Simulation summary

formula	space group	case	method	remark	result
Ge2BiInTe5	P3m1	Sn substituting for In, 1 in 4	r2SCAN+rVV10	-	a 4.228 angstrom; c 17.62 angstrom; average distance from the dopant site to its 6 nearest neighbors 3.058 angstrom; change in average atomic volume 0.334 %
Be1 S2 Zn1 (010) surface	Cm, No. 8	film 9.0 angstroms in thickness	r2SCAN	-	electron affinity (EA) 3.3 eV
Gd1 O4 V1 (001) surface	I4<sub>1</sub>/a, No. 88	film 5.6 angstroms in thickness	PBEsol	-	electron affinity (EA) 4.2 eV
N2 O2 Pt1	R-3m, No. 166	Ag-for-Pt substitution (Ag<sub>Pt</sub>), 1 in every 7 substituted	r2SCAN+rVV10	doubtful	c 23.71 angstrom